a-InGaZnO$_{4}$ obtained at a quenching rate of 270 K ps⁻¹, O atom (neighbours Zn at 1.89 Å (which has 4 O), Zn at 1.95 Å (5 O), In at 2.02 Å (5 O); 3.09 Å from the defect) at an O vacancy (charge +2; the missing O was bonded to 1 In, 1 Ga and 2 Zn; nearest metals In at 2.4 Å, Zn at 2.4 Å, Ga at 2.6 Å, Zn at 3.0 Å and Zn at 3.2 Å) | HSE06 on r²SCAN geometries (remark: such values missed their lab check; a learned potential made the glass) | quadrupole coupling C_Q of ¹⁷O 3.99 MHz | field-gradient asymmetry η 0.68
amorphous InGaO_x (In/Ga = 1/2), O atom (bonded to 3 Ga; 3.21 Å from the defect) at interstitial H (charge -1; as a hydroxyl; nearest metals Ga at 2.5 Å, In at 2.6 Å, Ga at 2.6 Å, In at 2.8 Å and Ga at 2.9 Å) | r2SCAN (remark: such values missed their lab check; a learned potential made the glass; metals trap two of the electrons, and in HSE06 such forms are almost never as stable as charge +1; includes a lasting rearrangement of the glass) | quadrupole coupling C_Q of ¹⁷O 3.53 MHz | field-gradient asymmetry η 0.34
amorphous Ga-Zn oxide (Ga:Zn = 1:5), O atom (bonded to 3 Zn; 3.86 Å from the defect) at interstitial H (charge +1; as a hydroxyl; nearest metals Zn at 2.6 Å, Zn at 2.7 Å, Zn at 2.8 Å, Zn at 3.0 Å and Zn at 3.0 Å) | LAK on r²SCAN geometries (remark: such values missed their lab check; a learned potential made the glass; includes a lasting rearrangement of the glass) | quadrupole coupling C_Q of ¹⁷O 4.55 MHz
a-In–Ga–Zn–O with cation ratio In:Ga:Zn = 4:2:3, O atom (bonded to 1 In and 3 Zn; to 1 In, 1 Ga and 2 Zn without the defect; 3.92 Å from the defect) at an O vacancy holding two H (charge +2; as one H on metal and a hydroxyl; the missing O was bonded to 1 In, 1 Ga and 2 Zn; nearest metals Ga at 1.8 Å, Zn at 2.1 Å, In at 2.5 Å, Zn at 2.9 Å and Zn at 3.5 Å) | LAK on r²SCAN geometries (remark: such values missed their lab check; a learned potential made the glass; the sign means little, as η is near 1) | quadrupole coupling C_Q of ¹⁷O -1.67 MHz
a-In–Ga–Zn–O with cation ratio In:Ga:Zn = 3:1:2, O atom (bonded to 3 In and 1 Ga; 3.98 Å from the defect) at interstitial H (charge -1; as a hydroxyl; nearest metals Ga at 2.4 Å, In at 2.6 Å, In at 2.7 Å, Zn at 3.3 Å and In at 3.6 Å) | LAK on r²SCAN geometries (remark: such values missed their lab check; a learned potential made the glass; it may ionize in a larger cell; metals trap two of the electrons, and in HSE06 such forms are almost never as stable as charge +1) | quadrupole coupling C_Q of ¹⁷O 2.53 MHz
amorphous InZnO_x (In/Zn = 1/2), O atom (bonded to 4 Zn; 2.69 Å from the defect) at interstitial H (charge -1; as H on metal; nearest metals Zn at 1.6 Å, In at 1.9 Å, Zn at 2.7 Å, Zn at 2.8 Å and Zn at 2.8 Å) | r2SCAN (remark: such values missed their lab check; a learned potential made the glass; the structure isn't a minimum in HSE06; usually not the lowest form at this charge) | quadrupole coupling C_Q of ¹⁷O 2.16 MHz | field-gradient asymmetry η 0.29
amorphous InGaO_x (In/Ga = 1/5), O atom (bonded to 1 In and 2 Ga; 3.12 Å from the defect) at an O vacancy (charge 0; the missing O was bonded to 1 In and 2 Ga; nearest metals In at 1.5 Å, Ga at 1.8 Å, Ga at 2.5 Å, Ga at 3.4 Å and Ga at 3.7 Å) | LAK on r²SCAN geometries (remark: such values missed their lab check; a learned potential made the glass) | quadrupole coupling C_Q of ¹⁷O 3.56 MHz
a-In–Ga–Zn–O with cation ratio In:Ga:Zn = 5:1:6, O atom (bonded to 1 In and 3 Zn; 3.79 Å from the defect) at interstitial H (charge -1; as H on metal; nearest metals Zn at 1.6 Å, Zn at 1.7 Å, In at 2.7 Å, In at 3.4 Å and Ga at 3.6 Å) | HSE06 on r²SCAN geometries (remark: such values missed their lab check; a learned potential made the glass; usually not the lowest form at this charge; includes a lasting rearrangement of the glass) | quadrupole coupling C_Q of ¹⁷O -2.03 MHz